An O atom (bonded to 3 In; to 3 In and 1 Zn without the defect; 2.74 Å from the defect) at an O vacancy holding one H (charge -1; as H on metal; the missing O was bonded to 3 In; nearest metals In at 1.8 Å, In at 2.2 Å, In at 2.2 Å, In at 2.9 Å and In at 3.6 Å) in amorphous In-Ga-Zn oxide (In:Ga:Zn = 10:1:1) was studied in r2SCAN meta-GGA (remark: not checked against measurements; a learned potential made the glass; it may ionize in a larger cell; metals trap two of the electrons, and in HSE06 such forms are almost never as stable as charge +1; without the cell's charged background, about 0.2 eV higher per unit of positive charge; with the core hole its sign may differ), where its O 1s BE shift (initial state only) vs. mean O BE of the defect-free film equals -0.10 eV and its O 1s BE shift (initial state only, same atom, defective minus pristine) equals -0.35 eV.

Within r2SCAN meta-GGA, an O atom (bonded to 3 Ga; 2.80 Å from the defect) at an O vacancy holding one H (charge +1; as H on metal; the missing O was bonded to 1 Ga and 3 Zn; nearest metals Ga at 1.9 Å, Zn at 2.1 Å, Zn at 2.7 Å, Ga at 2.8 Å and Zn at 3.1 Å) in amorphous GaZnO_x (Ga/Zn = 1/1) (remark: not checked against measurements; a learned potential made the glass; without the cell's charged background, about 0.2 eV higher per unit of positive charge; with the core hole its sign may differ) is found to have an O 1s BE shift (initial state only) vs. mean O BE of the defect-free film of 0.73 eV and an O 1s BE shift (initial state only, same atom, defective minus pristine) of 0.05 eV.

An O atom (bonded to 2 In, 1 Ga and 1 Zn; 2.95 Å from the defect) at interstitial H (charge -1; as H on metal; nearest metals Zn at 1.6 Å, In at 2.0 Å, In at 2.7 Å, Ga at 3.1 Å and In at 3.4 Å) in a-InGaZnO (In:Ga:Zn = 3:1:1) was studied in r2SCAN meta-GGA (remark: not checked against measurements; a learned potential made the glass; usually not the lowest form at this charge; without the cell's charged background, about 0.2 eV higher per unit of positive charge; with the core hole its sign may differ), where its O 1s BE shift (initial state only) vs. mean O BE of the defect-free film equals 0.22 eV and its O 1s BE shift (initial state only, same atom, defective minus pristine) equals -0.07 eV.

An O atom (neighbours Ga at 1.87 Å (which has 5 O), Ga at 1.89 Å (6 O), Ga at 1.99 Å (4 O); 3.58 Å from the defect) at interstitial H (charge -1; as H on metal; nearest metals Ga at 1.6 Å, Zn at 2.0 Å, Ga at 3.1 Å, Zn at 3.1 Å and Zn at 3.2 Å) in amorphous GaZnO_x (Ga/Zn = 5/1) was studied in r2SCAN meta-GGA (remark: not checked against measurements; a learned potential made the glass; usually not the lowest form at this charge; includes a lasting rearrangement of the glass; without the cell's charged background, about 0.2 eV higher per unit of positive charge; with the core hole its sign may differ), where its O 1s BE shift (initial state only) vs. mean O BE of the defect-free film equals -0.65 eV and its O 1s BE shift (initial state only, same atom, defective minus pristine) equals -0.89 eV.

Within r2SCAN meta-GGA, an O atom (bonded to 2 In and 1 Ga; 3.37 Å from the defect) at an O vacancy with one H 2.0 Å away (charge -1; as H on metal; the missing O was bonded to 3 In and 1 Ga; the metals nearest to the vacant site are Ga at 1.8 Å, In at 1.8 Å, In at 2.2 Å, In at 2.4 Å and Ga at 3.8 Å) in amorphous In-Ga-Zn oxide (In:Ga:Zn = 3:2:1) (remark: not checked against measurements; a learned potential made the glass; it may ionize in a larger cell; metals trap two of the electrons, and in HSE06 such forms are almost never as stable as charge +1; without the cell's charged background, about 0.2 eV higher per unit of positive charge; with the core hole its sign may differ) is found to have an O 1s BE shift (initial state only) vs. mean O BE of the defect-free film of 0.34 eV and an O 1s BE shift (initial state only, same atom, defective minus pristine) of -0.12 eV.

An O atom (bonded to 3 Ga; 2.80 Å from the defect) at an O vacancy (charge 0; the missing O was bonded to 1 In and 2 Ga; nearest metals Ga at 1.4 Å, In at 2.0 Å, Ga at 2.7 Å, Ga at 2.9 Å and Ga at 3.3 Å) in amorphous InGaO_x (In/Ga = 1/5) was studied in r2SCAN meta-GGA (remark: not checked against measurements; a learned potential made the glass; with the core hole its sign may differ), where its O 1s BE shift (initial state only) vs. mean O BE of the defect-free film equals 0.75 eV and its O 1s BE shift (initial state only, same atom, defective minus pristine) equals 0.08 eV.

Within r2SCAN meta-GGA, an O atom (bonded to 1 In, 2 Ga and 1 Zn; 2.90 Å from the defect) at an O vacancy holding one H (charge +1; as H on metal; the missing O was bonded to 1 In, 1 Ga and 1 Zn; nearest metals Ga at 1.9 Å, In at 2.2 Å, Zn at 2.2 Å, Ga at 3.4 Å and Ga at 3.6 Å) in a-InGaZnO (In:Ga:Zn = 1:4:1) (remark: not checked against measurements; a learned potential made the glass; without the cell's charged background, about 0.2 eV higher per unit of positive charge; with the core hole its sign may differ) is found to have an O 1s BE shift (initial state only) vs. mean O BE of the defect-free film of 0.82 eV and an O 1s BE shift (initial state only, same atom, defective minus pristine) of 0.25 eV.

Within r2SCAN meta-GGA, an O atom (bonded to 3 In and 1 Ga; to 3 In without the defect; 3.01 Å from the defect) at interstitial H (charge -1; as H on metal; nearest metals Zn at 1.6 Å, In at 1.9 Å, In at 3.1 Å, In at 3.3 Å and Zn at 3.5 Å) in amorphous In-Ga-Zn oxide (In:Ga:Zn = 2:1:3) (remark: not checked against measurements; a learned potential made the glass; usually not the lowest form at this charge; without the cell's charged background, about 0.2 eV higher per unit of positive charge; with the core hole its sign may differ) is found to have an O 1s BE shift (initial state only) vs. mean O BE of the defect-free film of -0.14 eV and an O 1s BE shift (initial state only, same atom, defective minus pristine) of -0.11 eV.